{"compound": "Al2SiO5/GaN(0001) interface", "system": "mean line of the regular Si atoms inside the amorphous Al2SiO5 in a stack", "method": "PBEsol ΔSCF on HSE06 geometries", "remark": "one small model of the interface", "energy separation between the Si 2p core level and the GaN VBM, after calibration to one experimental XPS peak [eV]": 101.12}
{"compound": "the gas-phase ion-pair formation e⁻ + TaF(OH) → TaF⁺ + OH⁻ + e⁻", "method": "ωB97M-V//ωB97X-D3(BJ)", "remark": "not checked against measurements; a ground state's spin is unsure", "Eth (thermochemical, 0 K) [eV]": 11.34}
{"compound": "clean Mo(110)", "system": "octylphosphonic acid adsorbed, 1.54 nm² cell, gas at 10 Pa", "method": "transition-state theory on rev-vdW-DF2//r2SCAN+rVV10", "remark": "this method missed its lab check on desorption; crowded by its periodic images", "log10(θ) at adsorption-desorption equilibrium for the intact molecule, 250 °C, reactions ignored": 0.0}
{"compound": "CaAg2Ge2", "space_group": "I4/mmm, No. 139", "system": "r2SCAN structure", "method": "r2SCAN with spin–orbit coupling + Boltzmann transport with a constant mean free path", "remark": "the same calculation in r2SCAN missed its lab check; the mean Hall coefficient's sign depends on the scattering that is assumed", "initial slope dρ_H/dB of the ordinary Hall resistivity for B ∥ a at 295 K (negative if electron-like) [×10⁻¹⁰ m³/C]": 0.341, "295 K low-field ordinary Hall coefficient (B along c, electrons negative, holes positive) [×10⁻¹⁰ m³/C]": -0.077, "295 K ordinary Hall coeff. (low field, avg. over directions, − for electrons, + for holes) [×10⁻¹⁰ m³/C]": 0.202}
{"compound": "monoclinic (P21/c) ZrO2 with La on 3.12% of the cation sites and F on 1.56% of the anion sites", "system": "stress-free, one quasi-random Zr31LaO63F cell", "method": "HSE06", "εr^S (static, mean)": 19.6, "lowest principal clamped static permittivity ε^S": 16.8, "intermediate principal static dielectric constant (strain-clamped)": 20.0, "highest principal static relative permittivity at constant strain": 22.0}
{"compound": "amorphous Al2O3 with 7.2 OH per nm²", "system": "reaction O-[C3H9Si]* + Mo(MeCp)(CO)2(NO) → O-Mo(CO)2(NO)* + [C3H9Si]MeCp (Mo(MeCp)(CO)2(NO) = dicarbonyl(methylcyclopentadienyl)(nitrosyl)molybdenum) at a full inhibitor layer of (dimethylamino)trimethylsilane (bound by SiMe3(NMe2) + H* → SiC3H9* + C2H7N; 2.7 per nm²), 1.11 nm² cell, gas at 10 Pa", "method": "transition-state theory on rev-vdW-DF2//r2SCAN+rVV10", "remark": "not checked against measurements; one patch of a glass that a learned potential made; the slab has a lower form; with estimated vibrations", "base-10 logarithm of the unimolecular rate constant from the adsorbed state in s⁻¹ at 250 °C": -20.8}
{"compound": "silver", "space_group": "Fm-3m, No. 225", "system": "Pt_Ag at the (111) intrinsic stacking fault", "method": "r2SCAN (VASP)", "remark": "not checked against measurements", "E_seg at the site nearest the fault plane, negative for binding [eV]": 0.025, "minimum segregation energy among sites near the fault, negative if attractive [eV]": -0.001}
{"compound": "Al7BN8", "space_group": "Cm, No. 8", "system": "substitutional H on the N site (H_N), an ordered alloy, on the 2a site with 1 B + 3 Al neighbours at a mean 1.83 Å", "method": "r2SCAN with HSE06 band edges", "remark": "a charge may not be stable; the carriers may be the host's own", "lower end of the stable charge-state range [e]": -2}
{"compound": "2H-WSe2", "space_group": "P63/mmc", "system": "interstitial Ru", "method": "G0W0@r2SCAN + r2SCAN+rVV10 relaxation energies", "remark": "a lower state may be missing; less sure for a partly filled d or f shell; a charge may not be stable; not converged with the cell's size; not checked against measurements", "trap level Et − Ev (-/2-) [eV]": 1.32}
{"compound": "hydrolytic cleavage of the silicon–oxygen bond of the SiO2 model compound Si(OH)3-OSiH3 facilitated by aqueous H2SO4", "system": "3 further explicit waters, etchant at 1 mol/L, its parts already together, associative path", "method": "ωB97M-V/SMD//B3LYP-D4", "remark": "this method missed its lab check", "product complex (PC) electronic energy relative to infinitely separated reactants [kJ mol⁻¹]": -30.1}
{"compound": "CH2NH2 adsorbed on Si-terminated HfSi(210) (axes b < c < a)", "method": "optB88-vdW//rev-vdW-DF2", "remark": "the same calculation in rev-vdW-DF2 missed its lab check", "ΔEf (vs. CH4(g), NH3(g), H2(g)) [eV]": 0.48}
{"compound": "Si(100)-(2×1) with two H atoms per dimer, one at each end", "system": "surface Si atom (bonded to 3 Si, and to O of the adsorbate; level with the adsorbate-free surface's top heavy atom) beside reacted HCOOH (turned into CH3O2 (with H from the slab, on Si)), coverage 0.85 per nm²", "method": "r2SCAN on r2SCAN+rVV10 geometries", "remark": "other products may be lower", "Bader charge on Si in the ground state [e]": 0.87, "final-state Bader charge of Si, including the core-hole charge [e]": -0.27}
{"compound": "dissociation of adsorbed SiClF3 into SiF3* and Cl* on Si-terminated NiSi2(111)", "method": "rev-vdW-DF2", "remark": "not checked against measurements", "reaction energy with each species adsorbed separately [eV]": -0.81}
{"compound": "amorphous ternary oxide containing gallium and zinc in a mole ratio of 1 to 5", "system": "O atom (neighbours Ga at 1.78 Å (which has 4 O), Ga at 1.83 Å (4 O), Zn at 2.00 Å (4 O)), defect-free, quenched sample 1", "method": "HSE06 ΔSCF on r2SCAN geometries", "remark": "not checked against measurements; a learned potential made the glass", "oxygen 1s core-level binding energy minus its mean value in the film without defects [eV]": 0.49}
{"compound": "Br⁻ production by DEA to gas-phase CrOBr3 with CrOBr2 as the neutral fragment", "method": "CCSD(T)//ωB97X-D3(BJ)", "remark": "not checked against measurements; some of this molecule's thresholds have a large triples correction; spin-contaminated", "Eth (thermochemical, 0 K) [eV]": -1.44}
{"compound": "H/Ge(100)-(2×1) at one H per dimer atom", "system": "full inhibitor layer of (dimethylamino)trimethylsilane (bound by SiMe3(NMe2) + H* → SiC3H9* + C2H7N), 1.28 nm² cell, 3.1 molecules per nm²", "method": "rev-vdW-DF2//r2SCAN+rVV10", "remark": "r2SCAN+rVV10 missed its lab check on layers' densities and losses; the full layer is unfavourable at 200 °C and 100 Pa; this layer may not form", "average reaction energy per molecule [eV]": 0.07, "reaction energy for returning the most weakly bound molecule to the layer [eV]": 0.41}